First-principles data

monoclinic ordered Zn0.5Cd0.5As2 (P2/m, no. 10) was studied in HSE06, where its density of states within about 0.4 eV of the Fermi level equals 0.325 states/eV per atom and its energy of mixing from CdAs2 and ZnAs2 in the P-3m1 structure equals 11.46 meV/atom.

Within HSE06, tetragonal ZnLa2N2 (I4/mmm, no. 139) is found to have a density of states within about 0.4 eV of the Fermi level of 0.262 states/eV per atom and a highest zone-centre vibration of the computed cell of 476.9 cm⁻¹.

LiScPd2 (P4/mmm) was studied in WC, where its density of states within about 0.4 eV of the Fermi level equals 0.364 states/eV per atom.

Within WC, orthorhombic Sc3SeS2 (Cmcm, no. 63) is found to have a density of states within about 0.4 eV of the Fermi level of 0.660 states/eV per atom.

Within r2SCAN, hexagonal Mg3AlB8 (P6/mmm, no. 191) is found to have a density of states within about 0.4 eV of the Fermi level of 0.181 states/eV per atom.

monoclinic TaNb2Mo3 (P2/m, no. 10) was studied in HSEsol, where its density of states within about 0.4 eV of the Fermi level equals 0.594 states/eV per atom.

orthorhombic plumbic oxide (Pnma, no. 62) was studied in r2SCAN, where its density of states within about 0.4 eV of the Fermi level equals 0.540 states/eV per atom and its energy relative to the Pnnm structure equals 65.69 meV/atom.

Within PBEsol+SOC, tetragonal IrCoCuAl3 (P4mm, no. 99) is found to have a density of states within about 0.4 eV of the Fermi level of 0.297 states/eV per atom, a largest spin moment on one atom of 0.393 μB and a largest orbital moment on one atom, in size of 0.020 μB.

orthorhombic V2ReCuAs2 (Imma, no. 74) was studied in WC, where its density of states within about 0.4 eV of the Fermi level equals 0.553 states/eV per atom.

Within r2SCAN, NbPt3 (Pm-3m) is found to have a density of states within about 0.4 eV of the Fermi level of 1.104 states/eV per atom and a highest zone-centre vibration of the computed cell of 165.4 cm⁻¹.

tetragonal Nb6Mn4AgPd (I4/mmm, no. 139) was studied in MS0, where its density of states within about 0.4 eV of the Fermi level equals 0.612 states/eV per atom.

Within r2SCAN, Si6MoWCo4 (I4/mmm) is found to have a density of states within about 0.4 eV of the Fermi level of 0.684 states/eV per atom.

Cu2Pb3GeAs6 (P1) was studied in HSE06, where its density of states within about 0.4 eV of the Fermi level equals 0.101 states/eV per atom and its energy of mixing from CuGe2As3 and CuPb2As3 in the Cc structure equals 11.30 meV/atom.

Within r2SCAN, triclinic Bi2Sb4As3Se3 (P-1, no. 2) is found to have a density of states within about 0.4 eV of the Fermi level of 0.458 states/eV per atom and a highest zone-centre vibration of the computed cell of 159.8 cm⁻¹.

Within r2SCAN, tetragonal tungsten(IV) selenide (P4_2/mnm, no. 136) is found to have a density of states within about 0.4 eV of the Fermi level of 0.611 states/eV per atom and a highest zone-centre vibration of the computed cell of 292.7 cm⁻¹.

tetragonal Hf4Si2AsPTe4 (I-42m, no. 121) was studied in HSE12s, where its density of states within about 0.4 eV of the Fermi level equals 0.199 states/eV per atom.

orthorhombic CaAuZn2Sn (Fmm2, no. 42) was studied in LDA, where its density of states within about 0.4 eV of the Fermi level equals 0.433 states/eV per atom.

tetragonal HfPt2Ni (P4/mmm, no. 123) was studied in LDA, where its density of states within about 0.4 eV of the Fermi level equals 0.272 states/eV per atom.

Ba4Pd4Te3Se (Imm2) (+3% biaxial strain in the (010) plane) was studied in BEEF-vdW, where its density of states within about 0.4 eV of the Fermi level equals 0.051 states/eV per atom.

monoclinic Rh3Cu6InSn2 (C2/m, no. 12) was studied in r2SCAN, where its density of states within about 0.4 eV of the Fermi level equals 0.358 states/eV per atom.

Within HSE06, Cu2MnSbS4 (I-42m) is found to have a density of states within about 0.4 eV of the Fermi level of 0.097 states/eV per atom, a spin polarisation near the Fermi level of -34.37 % and a largest spin moment on one atom of 4.388 μB.

Within r2SCAN, tetragonal Sn4PbGeSi2 (I-4, no. 82) is found to have a density of states within about 0.4 eV of the Fermi level of 0.052 states/eV per atom, a highest zone-centre vibration of the computed cell of 341.8 cm⁻¹ and an energy of mixing from Sn2GeSi and Sn2PbSi in the I-42d structure of 16.16 meV/atom.

Within HSEsol, rhombohedral zirconium trialuminide (R-3m, no. 166) is found to have a density of states within about 0.4 eV of the Fermi level of 0.338 states/eV per atom.

Within AM05, monoclinic Mg3Al3Sb3SO2 (Cm, no. 8) (fixed Cd3Al3Sb3SO2 cell) is found to have a density of states within about 0.4 eV of the Fermi level of 0.061 states/eV per atom.

Within AM05, monoclinic Ti2Pd3 (C2/m, no. 12) is found to have a density of states within about 0.4 eV of the Fermi level of 0.977 states/eV per atom.

monoclinic HfTaSi2O7 (C2, no. 5) was studied in HSE06, where its density of states within about 0.4 eV of the Fermi level equals 0.241 states/eV per atom.

Within SOGGA11, orthorhombic Ti6Nb2VZn3 (Cmmm, no. 65) ((001)-plane biaxial strain: -2.4%) is found to have a density of states within about 0.4 eV of the Fermi level of 1.345 states/eV per atom, an energy relative to the unstrained cell of 7.484 meV/atom and a mean in-plane stress, positive in tension of -2.951 GPa.

Within HSE06, PdAg (Pmma) is found to have a density of states within about 0.4 eV of the Fermi level of 0.306 states/eV per atom.

tetragonal HfTa3Cr8 (P-4m2, no. 115) was studied in r2SCAN, where its density of states within about 0.4 eV of the Fermi level equals 0.788 states/eV per atom.

tetragonal Cr3WSb8 (P422, no. 89) was studied in HSE06, where its density of states within about 0.4 eV of the Fermi level equals 0.410 states/eV per atom, its spin polarisation near the Fermi level equals 19.60 % and its largest spin moment on one atom equals 4.153 μB.

monoclinic RhCu2Ag2 (C2/m, no. 12) was studied in OFR2, where its density of states within about 0.4 eV of the Fermi level equals 0.635 states/eV per atom.

B2 iron monosilicide was studied in WC, where its density of states within about 0.4 eV of the Fermi level equals 0.484 states/eV per atom.